According to hybrid DFT (HSE06), Cl on O's site next to Ga on Al's site in α-Al2O3 in R-3c (charge +2, spin 1/2, about C1 symmetry, nucleus: O with 3 Al at 1.87 to 2.04 Å and 1 Ga at 2.11 Å, 2.64 Å from the atom with the most spin) has an isotropic part of the ¹⁷O hyperfine tensor of -3.88 MHz, an axial component of the ¹⁷O hyperfine tensor, (A∥ − A$_{iso}$)/2 of -4.98 MHz, a Voronoi atomic spin population ρ of 0.026 electrons, a site-projected net spin of s character (PAW sphere) of 0.001 electrons and a N$_{p}$↑ − N$_{p}$↓ in the atom's PAW sphere of 0.024 electrons.
According to DD-PBE0 on HSE06 geometries, Al on Zn's site next to Li on Zn's site in InGaZnO4 in P2/m (Ga and Zn ordered in rows, charge +1, spin 1/2, about C1 symmetry, nucleus: O with 1 Ga at 1.92 Å, 1 Li at 2.01 Å and 1 Zn at 2.04 Å, with the most spin) has an isotropic part of the ¹⁷O hyperfine tensor of -49.0 MHz, an axial component of the ¹⁷O hyperfine tensor, (A∥ − A$_{iso}$)/2 of -126 MHz, a ¹⁷O NQCC of -13.7 MHz and a Voronoi atomic spin population ρ of 0.835 electrons.